Simulation summary

Formula & Symmetry & Functional & Volume [A^3/atom] \\
\hline
L10 NiPt & P4/mmm & TM & 12.9 \\
trigonal Cu2 Ge2 La1 Mg1 & P$\bar{3}$m1 & DFT (PBEsol) & 18.0 \\
rhombohedral ordered In$_{0.2}$Al$_{0.8}$P & R3m & GFN1-xTB (tight binding) & 22.5 \\
orthorhombic ordered CdSnS$_{0.5}$SeTe$_{0.5}$ & Pmm2 & r2SCAN meta-GGA & 25.8 \\
NiBi2 & C2/m & HSEsol & 22.7 \\
Ba2HfZrO6 & P4/mmm & DFT (PBEsol) & 14.5 \\
monoclinic Bi1 La1 O6 Ra2 & C2/m & DFT (PBEsol) & 17.3 \\
rhombohedral Rb1 Rh1 Te2 & R$\bar{3}$m & SevenNet-0 (machine-learned potential) & 30.5 \\